According to GGA-PBEsol, TiTa3O8 (P2/m) has a density of 8.729 g/cm³, a ⟨dNN⟩ of 1.995 Å, a unit cell dimension a of 4.838 Å, a unit-cell parameter b of 2.919 Å, a lattice parameter c of 9.683 Å and a lattice parameter β (conventional cell) of 90.58 degrees. At the GGA-PBE level, cubic CrGa₄ (Im3̄m, cubic) shows a density of 6.033 g/cm³, a ⟨dNN⟩ of 2.455 Å, a unit cell dimension a of 5.669 Å and an average of the 8 shortest interatomic distances from the Cr site of 2.455 Å. As measured, it has a = 5.64 Å (PtHg4 type).